{"formula": "La6SnP2Se3", "sg": "P-1", "case": "neutral Se interstitial, 36-atom cell", "xc": "DFT-PBEsol", "remark": "doubtful: this method may have relaxed the cell to another structure than the given one", "electronic density of states near the Fermi level (within about 0.4 eV) [states/eV per atom]": 0.415}
{"formula": "Al2 La1 Sc1", "sg": "Fm-3m", "case": "neutral La monovacancy (V_La), 32 atoms/cell", "xc": "BLYP", "electronic density of states near the Fermi level (within about 0.4 eV) [states/eV per atom]": 0.697}
{"formula": "Co2 Sn4 Zn1", "sg": "R-3m", "xc": "DFT-PBEsol", "electronic density of states near the Fermi level (within about 0.4 eV) [states/eV per atom]": 0.566}
{"formula": "Nb1 S1 Te1", "sg": "Cm", "xc": "rVV10", "electronic density of states near the Fermi level (within about 0.4 eV) [states/eV per atom]": 0.854}
{"formula": "Ge2 Hf3 Si1 Ti3", "sg": "P31m", "case": "neutral antisite Ge on the Ti sublattice (Ge_Ti), 27 atoms/cell", "xc": "mBEEF", "electronic density of states near the Fermi level (within about 0.4 eV) [states/eV per atom]": 0.557}
{"formula": "Cu1 Hf1 Si4 Zr1", "sg": "Cmcm", "xc": "r²SCAN+SOC", "electronic density of states near the Fermi level (within about 0.4 eV) [states/eV per atom]": 0.251}
{"formula": "Al4 Co1 Ir1 Ni2", "sg": "I4mm", "case": "neutral Al monovacancy (V_Al) (site 1 of 2), 32 atoms/cell", "xc": "DFT-PBEsol", "electronic density of states near the Fermi level (within about 0.4 eV) [states/eV per atom]": 0.498}
{"formula": "Pt2 S1 Se3", "sg": "P3m1", "case": "substitutional Br on the Se site (Br_Se) (site 1 of 3), 8.33% Br-doped", "xc": "DFT (LDA)", "electronic density of states near the Fermi level (within about 0.4 eV) [states/eV per atom]": 0.311}
{"formula": "HfTiTaPd", "sg": "P4mm", "case": "W substituting for Ti, 1 in 8", "xc": "HSEsol", "electronic density of states near the Fermi level (within about 0.4 eV) [states/eV per atom]": 0.694}
{"formula": "Al3 Mo1 Nb1 Ti3", "sg": "P4mm", "xc": "vdW-DF-cx", "electronic density of states near the Fermi level (within about 0.4 eV) [states/eV per atom]": 0.988}
{"formula": "Fe11 Si5", "sg": "Pm-3m", "case": "substitutional Pb on the Fe site (Pb_Fe) (next to 8 Fe), 1/22 substitution", "xc": "DFT-PBEsol", "electronic density of states near the Fermi level (within about 0.4 eV) [states/eV per atom]": 0.732, "near-EF spin polarization [%]": 33.56, "total spin moment per cell [μB]": 20.26, "largest on-site spin moment [μB]": 2.610}
{"formula": "Al4 Co1 Cu2", "sg": "R-3m", "case": "neutral antisite Al on the Cu sublattice (Al_Cu), 28 atoms/cell", "xc": "DFT-r2SCAN", "electronic density of states near the Fermi level (within about 0.4 eV) [states/eV per atom]": 0.388, "near-EF spin polarization [%]": -23.99, "total spin moment per cell [μB]": 3.573, "largest on-site spin moment [μB]": 1.044}